First-principles data

According to HSE06 + SOC, Na2CdSn (P63/mmc) has a undoped carriers of each sign (300 K) of 5.9e+19 per cm³, a undoped carriers of each sign (600 K) of 7.5e+19 per cm³ and a undoped carriers of each sign (900 K) of 9.9e+19 per cm³.
According to r2SCAN + SOC, ZrTi₂Ni₄As₄ (Pm, #6) (remark: The undoped crystal's own electrons and holes change the coefficient by 10 μV/K or more up to 10²¹ per cm³ at 300 K, up to 10²¹ at 600 K and up to 10²¹ at 900 K, and the second set's often at heavier doping and lower temperature too. Those values, of which some even have their sign reversed, hang on the overlap, and on giving electrons and holes the same relaxation time. r2SCAN can close a real gap. HSE06 gives these bands no gap) has a undoped carriers of each sign (300 K) of 3.6e+20 per cm³, a undoped carriers of each sign (600 K) of 6.2e+20 per cm³ and a undoped carriers of each sign (900 K) of 9.7e+20 per cm³.
At the r2SCAN + SOC level, AgGaTe2 (I-42d) (remark: The undoped crystal's own electrons and holes change the coefficient by 10 μV/K or more up to 10¹⁸ per cm³ at 900 K, and the second set's often at heavier doping and lower temperature too. Those values hang on the gap, and on giving electrons and holes the same relaxation time. r2SCAN usually makes a gap too narrow. HSE06 gives these bands a gap of 1.05 eV) shows a undoped carriers of each sign (600 K) of 1.6e+16 per cm³ and a undoped carriers of each sign (900 K) of 2.9e+17 per cm³.
According to hybrid DFT (HSE06), ErAgGe (P-62m) has a undoped carriers of each sign (300 K) of 1.4e+20 per cm³, a undoped carriers of each sign (600 K) of 1.9e+20 per cm³ and a undoped carriers of each sign (900 K) of 2.6e+20 per cm³.